[HSE] Cd6STe5 in P3m1, As substituting for Te (site 1 of 5), 1 in 15: theoretical ε(lowest unoccupied) − ε(highest occupied) = 0.000 eV
[HSE] Pd2US4 in C2/c, No. 15: theoretical ε(lowest unoccupied) − ε(highest occupied) = 1.548 eV, maximum atom-resolved spin moment = 1.886 μ_B
[HSE] In3As2Sb in Pmm2, No. 25, neutral In-site vacancy (site 3 of 4), 24-atom simulation cell: theoretical ε(lowest unoccupied) − ε(highest occupied) = 0.000 eV
[HSE] In6N2P3As in P3m1, O substituting for N (site 2 of 2), 1 in 8: theoretical ε(lowest unoccupied) − ε(highest occupied) = 0.000 eV
[r2SCAN0] Li2BeSiTe4 in I-4, Co substituting for Li (site 1 of 2), 1 in 8: theoretical ε(lowest unoccupied) − ε(highest occupied) = 1.609 eV, net spin magnetization integrated over the cell = 2 μ_B, maximum atom-resolved spin moment = 1.971 μ_B
[AM05] ordered Sn0.0625Ge0.75Si0.1875 in Pm, No. 6, P replacing Ge (site 12 of 12), sublattice concentration 1/24: theoretical ε(lowest unoccupied) − ε(highest occupied) = 0.000 eV
[HSE] SnPb4SeTe4 in R-3m, No. 166, In replacing Sn, sublattice concentration 1/4: theoretical ε(lowest unoccupied) − ε(highest occupied) = 0.000 eV
[HISS] BaTaRhO6 in P312: theoretical ε(lowest unoccupied) − ε(highest occupied) = 1.846 eV, maximum atom-resolved spin moment = 1.193 μ_B
[HSE] W2Se3Te in Pmm2, neutral W vacancy (site 4 of 4), 24-atom cell: theoretical ε(lowest unoccupied) − ε(highest occupied) = 0.000 eV
[r2SCAN+D3(BJ)] stannite-type SnCdCu2Te4, Ge replacing Te, sublattice concentration 1/16: theoretical ε(lowest unoccupied) − ε(highest occupied) = 0.000 eV
[HSE] ordered ZnS0.25Te0.75 in R3m, No. 160, neutral Zn antisite on the Te site (site 3 of 3), 32-atom simulation cell: theoretical ε(lowest unoccupied) − ε(highest occupied) = 0.000 eV
[HSE] half-Heusler ZnLiAs in F-43m, No. 216, neutral As self-interstitial, 48-atom simulation cell: theoretical ε(lowest unoccupied) − ε(highest occupied) = 0.397 eV, net spin magnetization integrated over the cell = 1 μ_B, maximum atom-resolved spin moment = 0.185 μ_B
[GGA-PBEsol] Hg4S2SeTe in Pmm2, No. 25, neutral Hg antisite on the Te site, 32-atom simulation cell: theoretical ε(lowest unoccupied) − ε(highest occupied) = 0.184 eV
[HSE] Mo3WS6Te2 in P3m1, No. 156, Re replacing Mo (site 1 of 3), sublattice concentration 1/9: theoretical ε(lowest unoccupied) − ε(highest occupied) = 0.000 eV
[rev-vdW-DF2] Mo4S3SeTe4 in P3m1, No. 156: theoretical ε(lowest unoccupied) − ε(highest occupied) = 0.000 eV
[LDA] α-WO3 in P4/ncc, No. 130, Ni replacing W, dopant: Ni, 25%: theoretical ε(lowest unoccupied) − ε(highest occupied) = 0.000 eV